BEEF-vdW on rescaled rev-vdW-DF2 geometries predicts that Pt in place of one Co atom 3.0 Å below the Co/Si-terminated CoSi(100) surface (remark: the same calculation in rev-vdW-DF2 missed its lab check on pure metals; the clean slab may be magnetic) has a substitution energy of Pt for Co relative to solid Pt and ferromagnetic bulk Co of 0.55 eV.
RPBE on rescaled rev-vdW-DF2 geometries predicts that one Ta atom filling a single Nb vacancy 3.3 Å beneath the Si-terminated (101̄2) facet of NbSi₂ (remark: the same calculation in rev-vdW-DF2 missed its lab check on pure metals) has a Ta-for-Nb substitution energy vs. solid tantalum and niobium of 0.21 eV and an impurity segregation energy, E(this site) − E(same site type 4.1 Å deep) of -0.01 eV.